Computed values

[r2SCAN on HSE06 geometries] monoclinic ZrO2 (P21/c), interstitial H, charge 0, spin 1/2, about C1 symmetry, nucleus: H with 1 O at 0.98 Å and 1 Zr at 2.36 Å, part of the defect, 2.36 Å from the atom with the most spin (remark: this charge is never the stable one): A_iso(¹H) = 6.41 MHz, ¹H dipolar hyperfine coupling T (A∥ = a_iso + 2T) = 2.13 MHz, net spin within the atom's Voronoi cell = 0.010 electrons
[PBE0-D3(BJ)//ωB97X-D3(BJ)] reaction BH(AsH₃)(g) + e⁻ → B(AsH₃)⁺(g) + H⁻(g) + e⁻ (remark: not checked against measurements; a ground state's spin is unsure; a species has a lower, rearranged form; the neutral has a lower form): thermochemical onset at 0 K = 10.05 eV
[a collision-limit estimate on ωB97M-V//PBE0-D3(BJ)] gas-phase reaction SO2Cl2 → SO2Cl + Cl (remark: not checked against measurements): log10 k_∞ (s⁻¹), upper bound, 200 °C = -10.2, log10 k_∞ (s⁻¹), upper bound, 300 °C = -5.3, log10 k_∞ (s⁻¹), upper bound, 400 °C = -1.9
[ωB97M-V/SMD//B3LYP-D4] aqueous oxidation of the Si-H bond of Si-H on the dimer of a nine-atom cage cut from Si(100) and capped with H (a cluster model of silicon) by peracetic acid, oxidation by a one-step mechanism, 1 mol dm⁻³ etchant, 3 explicit water molecules added (remark: this method missed its lab check; probably too high, as this functional overestimates saddles with a long O-O bond): Gibbs free energy of activation relative to the separated reactants at 25 °C (Si–O and H–O forming, Si–H and O–O breaking, 2 H transferred) = 140.2 kJ/mol
[HSE06-D3(BJ)//r2SCAN+rVV10] a-HfO₂ with an OH site density of 6.7 sites/nm², reaction O-[C4H12NSi]* + HfCp(NMe2)3 → O-Hf(C5H5)(NMe2)2* + [C4H12NSi]NMe2 (HfCp(NMe2)3 = (cyclopentadienyl)tris(dimethylamido)hafnium) at a full inhibitor layer of bis(dimethylamino)dimethylsilane (bound by SiMe2(NMe2)2 + H* → SiC4H12N* + C2H7N; 1.7 per nm²), less one molecule per cell,, slab cell with a surface area of 1.19 nm² (remark: not checked against measurements; from a constrained structure, not a true saddle; one patch of a glass that a learned potential made): ΔE‡ relative to the separated reactants = 0.55 eV, ΔE‡ (from the adsorbed state) = 2.25 eV
[transition-state theory on rev-vdW-DF2//r2SCAN+rVV10] bare Mo(110), reaction MoO2Cl2 → MoO2Cl* + Cl*, 1.12 nm² cell, gas at 10 Pa (remark: this method missed its lab check on sticking probabilities; an upper limit; no saddle was found): log10 γ (γ = reaction probability per collision) at 250 °C = 0.0
[r2SCAN+rVV10 on rescaled rev-vdW-DF2 geometries] atomic N on the Si-terminated tetragonal MoSi2(112) surface, 1.2 N atoms per nm², energetically preferred site (remark: the same calculation in rev-vdW-DF2 missed its lab check on pure metals): energy change on dissociating gaseous NH₃ into one N adatom and 3/2 H₂(g) (negative if energy is released) = -0.03 eV
[r2SCAN+rVV10//rev-vdW-DF2] the reaction Pt(MeCp)* + H* → Pt* + MeCpH* on Pt(111), MeCpH: 1-methylcyclopentadiene (remark: this method puts whole depositions too far uphill): reaction energy at infinite separation of the adsorbed species = 0.22 eV
[rev-vdW-DF2] MoO(HCl)(NH)* → MoO(NH)* + HCl* on the Mo/N-terminated β-Mo₂N(001) surface (remark: this method missed its lab check; the barrier may be far too high, as the path may not begin at the reactant's lowest pose; only an estimate, as no saddle converged): activation energy from the adsorbed reactant = 0.97 eV
[B3LYP-D4/C-PCM] the first transition state in the aqueous cleavage of the Zn-O bond of Zn(OH)(H2O)2-OIn(OH)2(H2O) (a cluster model of an oxide of In, Ga, Zn or Sn, such as IGZO or ITO) by HF with H3O⁺, 3 further explicit waters, etchant at 1 mol/L, its parts already together, a path on which the metal first binds the new group; at this point: Zn-F forms: Zn-O bond distance (bond to the leaving group) = 1.957 Å, imaginary-mode frequency ν_i (magnitude) = 105 1/cm, zinc–fluorine separation along the forming bond = 2.607 Å, angle between the incoming and leaving groups at the reaction center = 86 deg
[PBE0-D3(BJ)//ωB97X-D3(BJ)] the gas-phase dissociative electron attachment e⁻ + SnH3Et → SnH3⁻ + C2H5 (remark: not checked against measurements): thermochemical onset at 0 K = 0.80 eV
[ωB97M-V/SMD//B3LYP-D4] second transition state in the aqueous oxidation of the Ge-Si bond of GeH(GeH3)2-SiH3 (a cluster model of SiGe) by HO2⁻, 3 further explicit waters, etchant at 1 mol/L, multistep oxidation; at this point: Ge-Si breaks (remark: the vibrations don't confirm a saddle): Wiberg index of the scissile Ge–Si bond to the leaving group = 0.20, IAO atomic charge at the Ge centre = -0.33 e, partial charge on the leaving silicon from intrinsic atomic orbital analysis = 0.91 e
[GGA-PBEsol] NaCu₄S₄ (No. 164), r2SCAN lattice parameters and atomic positions: ballistic-limit conductance per cross-sectional area, current crossing the (0001) plane = 0.0216 ×10¹⁵ S/m², ballistic-limit conductance per cross-sectional area, current crossing the (10-10) plane = 0.340 ×10¹⁵ S/m², ballistic-limit conductance per cross-sectional area, current crossing the (11-20) plane = 0.340 ×10¹⁵ S/m², ballistic-limit conductance per cross-sectional area, current crossing the (10-11) plane = 0.329 ×10¹⁵ S/m²
[r2SCAN-D4//PBE0-D3(BJ)] gas-phase reaction Ru(C2Me2)(CO)4 → Ru(C2Me2)(CO)3 + CO, C2Me2: 2-butyne (remark: this method missed its lab check): bond strength as the dissociation enthalpy at T = 298 K = 94.5 kJ/mol
[r2SCAN+rVV10] MoOCl4 adsorbed on fluorinated α-Al2O3(0001), with 15.3 bridging F per nm², coverage 0.73 per nm², intact (remark: not checked against measurements): adsorption energy E_ads (negative = exothermic) = -0.46 eV
[r²SCAN] a-InGaZnO₄, In atom (bonded to 5 O at 2.04 to 2.60 Å), quenched structure 7, no defects (remark: such values missed their lab check, which had only other elements; a learned potential made the glass): ¹¹⁵In C_Q = -288 MHz, quadrupolar asymmetry parameter η_Q = 0.55
[rev-vdW-DF2] single C-for-Ta substitution 0.6 Å deep in the N-terminated ε-TaN(10-11) slab, C moves off-site on relaxation (remark: this method missed its lab check on pure metals): C-on-Ta formation energy E_form (chemical potentials: gas-phase CH₄ − 2 H₂ for C, elemental solid for Ta) = 3.73 eV
[r2SCAN-D4//ωB97X-D3(BJ)] gaseous As(CF3), name: (trifluoromethyl)arsenic (remark: the singlet is spin-contaminated, so the true gap is probably about twice this): E(singlet) − E(triplet) = 0.31 eV
[transition-state theory on r2SCAN+rVV10] bare Cu(111) surface, tetraisopropoxohafnium adsorbed on a full inhibitor layer of acetylacetone (enol) (bound by Hacac → C5H7O2* + ½ H2; 2.7 per nm²), slab cell with a surface area of 1.48 nm² (remark: not checked against measurements; the inhibitors move aside, over an unknown barrier; with estimated vibrations): activation energy of non-dissociative desorption at 250 °C (Arrhenius) = 1.01 eV, log10 of the frequency factor for molecular desorption in s⁻¹ at 250 °C = 21.0, log10 of the rate constant for non-dissociative desorption in s⁻¹ at 150 °C = 8.9, log10 of the rate constant for non-dissociative desorption in s⁻¹ at 250 °C = 11.3, log10 of the rate constant for non-dissociative desorption in s⁻¹ at 350 °C = 12.8
[PBE0-D3(BJ)/SMD//B3LYP-D4] Si–N bond cleavage in the silicon nitride cluster model Si(NHSiH₃)₂F-NHSiH₃ by HF with acetic acid in aqueous solution, 1 M pre-complexed etchant, +3 explicit H2O, associative route (remark: this method missed its lab check): G(reactant complex) − G(separated reactants) at 25 °C = 26.4 kJ/mol, Gibbs free energy change at 25 °C from the separated reactants to transition state 1 (Si-F bond-forming step) = 47.9 kJ/mol, Gibbs free energy of the first intermediate (adduct) relative to the separated reactants at 25 °C = 24.8 kJ/mol, relative Gibbs energy of the adduct INT2 (25 °C, separated reactants as zero) = -6.6 kJ/mol, free energy of adduct intermediate IM3 with respect to the isolated reactants at 25 °C = -5.3 kJ/mol, relative Gibbs energy of TS3 (Si-N scission, 25 °C, separated reactants = 0) = 8.2 kJ/mol
[transition-state theory on r2SCAN+rVV10] a-SiO₂ with an OH site density of 4.1 sites/nm², reaction O-[C3H9Si]* + Hf(NO3)4 → O-Hf(NO3)3* + [C3H9Si]NO3 at a full inhibitor layer of (dimethylamino)trimethylsilane (bound by SiMe3(NMe2) + H* → SiC3H9* + C2H7N; 2.8 per nm²), less one molecule per cell,, surface cell area 1.45 nm², p = 10 Pa (remark: not checked against measurements; one patch of a glass that a learned potential made; the slab has a lower form; with estimated vibrations): log10 of the frequency factor for reaction of the adsorbed molecule in s⁻¹ at 250 °C = 13.1, log10 of the surface reaction rate constant relative to the adsorbed state, k in s⁻¹, T = 250 °C = -6.8
[GGA-PBEsol] Sc_ad on Si-terminated ScSi(110) (CrB prototype), unreconstructed surface, lowest-energy termination (remark: not checked against measurements; uses lower magnetic states in which it wasn't relaxed; this ideal face wouldn't be stable in equilibrium): effective formation energy (stoichiometric bulk reference, 300 °C) = 0.02 eV
[r²SCAN] Ti₂AlN (No. 194), hydrogen trapped by the nitrogen vacancy, H at a site neighboring 6 Ti (remark: not checked against measurements): binding energy E_b between the vacancy and the H interstitial (zero-point vibrations omitted, positive if binding is favourable) = 0.94 eV, E_bind(H_i–vacancy) incl. ZPE (attraction positive) = 0.98 eV
[r2SCAN+rVV10] unsupported (001) thin film of I41/amd anatase TiO₂ with a thickness of 10 metal-atom layers, bare surfaces (remark: not checked against measurements): mean nearest-neighbor cation–anion distance in cation layer 1 from the surface (two-face average) = 1.879 Å, mean nearest-neighbor cation–anion distance in cation layer 2 from the surface (two-face average) = 1.943 Å, mean nearest-neighbor cation–anion distance in cation layer 3 from the surface (two-face average) = 1.945 Å, mean nearest-neighbor cation–anion distance in cation layer 4 from the surface (two-face average) = 1.944 Å, mean nearest-neighbor cation–anion distance in cation layer 5 from the surface (two-face average) = 1.944 Å
[GGA-PBEsol] body-centered cubic wolfram, diffusion of interstitial oxygen, path: the lowest for long-range travel (remark: this method missed its lab check): migration volume ΔV_m = ∂E_m/∂P = -0.5 Å³, biaxial strain sensitivity of the activation energy for migration, (110) plane, tension positive, signed minimum over orientations = -151 meV/%, dE_m/dε for in-plane biaxial strain, (110) plane (ε > 0 in tension, max. over orientations) = 57 meV/%, min. dE_m/dε over orientations (uniaxial stress ∥ [100], tensile ε > 0) = -120 meV/%, maximum strain derivative of the migration barrier over orientations, uniaxial stress along [100] (tensile strain positive) = 67 meV/%
[ωB97X-D3(BJ)] gaseous BEt⁺, doublet, rearranged, cation of: ethylboron: ZPE = 1.748 eV, lowest harmonic frequency = 335 1/cm, ω_max (harmonic) = 3232 1/cm
[HISS] diamond cubic elemental silicon, V_Si-Bi_Si complex, spin state with total moment 2 μB for defect charge +1 and 1 μB for defect charge 0 (remark: the spin is unsure; may be a broken-symmetry spin state; such values missed their lab check): emission bandwidth at 0 K for electron capture by a center of charge +1 = 0.11 eV, FWHM at 0 K of the luminescence from hole capture by a centre of charge 0 = 0.10 eV
[r2SCAN-D4//ωB97X-D3(BJ)] gas-phase dissociative electron attachment e⁻ + 1-C4F8 → CF2CFCF2 + CF3⁻, parent molecule: octafluoro-1-butene (remark: not checked against measurements): thermochemical onset at 0 K = 1.76 eV
[ωB97M-V//ωB97X-D3(BJ)] Co(CO)₂(NH₃)⁺ + NO⁻ channel in the electron-impact ion-pair dissociation of gas-phase Co(CO)₂(NO)(NH₃) (remark: not checked against measurements; spin-contaminated): thermochemical onset at 0 K = 7.26 eV
[r²SCAN] polar orthorhombic (Pca21) HfO2 with Sc on 6.25% of the cation sites and F on 3.12% of the anion sites, stress-free, one quasi-random Hf30Sc2O62F2 cell, uniform polarization reversal with oxygen crossing the cation planes, through Pbcm (remark: not checked against measurements): activation barrier for ferroelectric switching = 170.4 meV per formula unit, energy difference between the reversed and initial states at fixed dopant positions = 0.0 meV per formula unit, spontaneous polarization P_s (half the switched charge along c) = 67.5 μC/cm²
[DD-PBE0] interstitial H in amorphous In-Ga-Zn oxide (In:Ga:Zn = 2:3:1) (remark: a learned potential made the glass; not checked against measurements; leaves out levels buried in the valence band; some of its traps are shallow in r2SCAN, and may ionise in a larger cell): standard deviation over sites of the filled Kohn-Sham defect level (charge -1, as a hydroxyl beside two trapped electrons) = 0.61 eV
[r2SCAN-D4/SMD//B3LYP-D4] the aqueous cleavage of the Ge-Sn bond of GeH2(OH)-SnH3 (a cluster model of GeSn) by F⁻, 3 further explicit waters, etchant at 1 mol/L, direct path with no adduct (remark: this method missed its lab check): overall free-energy barrier ΔG‡ (25 °C, largest climb from the reactants or any earlier minimum) = 111.6 kJ/mol, lg(k/s⁻¹) per bond from Eyring theory at 25 °C and c(etchant) = 1 mol/L = -6.8